| crystal | space group | case | theory | remark | result |
|---|---|---|---|---|---|
| NiBi$_2$O$_6$ (nickel bismuth oxide) | Pnnm, No. 58 | neutral oxygen vacancy defect (site 1 of 2), 36 atoms per supercell | r²SCAN | - | DOS near E$_F$ (about ±0.4 eV) 0.201 states/eV per atom |
| MnFe$_2$PtNi$_2$ intermetallic | Pm, No. 6 | lithium on the nickel site (next to 6 Fe, 2 Mn, 3 Ni and 1 Pt), with 25% lithium | optB88-vdW | doubtful: the k-mesh, or the interpolation on it, may be too coarse | cell spin magnetic moment 19.52 μB |
| MgZr$_2$N (magnesium zirconium nitride) | R3m, No. 160 | - | r2SCAN+rVV10 | - | DOS near E$_F$ (about ±0.4 eV) 0.572 states/eV per atom |
| CuAl$_2$AsSe$_2$ | I$\bar{4}$m2, No. 119 | (100) facet, 9.9 Å slab | rev-vdW-DF2 | - | E$_{vac}$ − E$_F$ 4.70 eV |
| Cs2RbK2CuSb2 | R-3m | neutral Cu vacancy, 32-atom cell | HSE06 | - | computed width of the largest electronic gap close to E$_F$ 0.804 eV; cell spin magnetic moment 1 μB; largest on-site spin moment 0.264 μB |
| Ga6N2PAs3 | P1 | S substituting for N (site 2 of 2), 1 in 4 | PBEsol | - | energy of substitution -0.91 eV |
| AlIn$_3$SbTe$_3$ | Immm, No. 71 | - | PET-MAD-S 1.6 (machine-learned potential) | - | Debye characteristic temperature from elastic data 215.1 K |
| AgCu$_6$ intermetallic | I4/mmm, No. 139 | lithium on the silver site, 1 out of 5 | PBEsol | - | energy of substitution -0.83 eV |